First-principles data

| Formula | Case | Functional | Remark | Transition-state destabilization relative to the clean surface, both energies referenced to the gas (positive = less stable) [eV] |
|---|---|---|---|---|
| splitting of surface-bound N2H4 into surface-bound NH2NH and H on the ruthenium (10-15) surface already carrying 1.8 cyclopentadienyl ligands per square nanometer | cell cross-section 1.69 nm^2 | RPBE//rev-vdW-DF2 | the clean surface's cell may differ in width | 0.41 |
| decomposition of adsorbed (CH3)2NNH2 to adsorbed N(CH3)2 and adsorbed NH2 on Mo(110) with 5.3 preadsorbed I atoms per nm² | cell cross-section 1.12 nm^2 | RPBE//rev-vdW-DF2 | the barrier may be too high, as the path starts above the reactants' lowest state; the layer rearranges into a higher form than its reference, and a lower one may exist | 1.76 |